DFT results

crystal & case & method & remark & ¹¹⁵In quadrupolar coupling constant C_Q [MHz] & asymmetry parameter η of the electric field gradient tensor \\
\hline
melt-quenched amorphous InGaZnO4 (quench rate 270 K/ps) & In atom (bonded to 6 O; 2.73 Å from the defect) at interstitial H (charge -1; as H on metal; nearest metals Ga at 1.7 Å, In at 2.0 Å, In at 2.7 Å, Ga at 3.1 Å and Ga at 3.1 Å) & r2SCAN meta-GGA & such values missed their lab check, which had only other elements; a learned potential made the glass; usually not the lowest form at this charge & 151 & 0.32 \\